Calculated properties

Task: estimate the r2SCAN result for Cu2SiTe3(0 1 0) surface in Fdd2, #43 (12.5 Å film).
Answer: conduction band minimum below the vacuum level 5.0 eV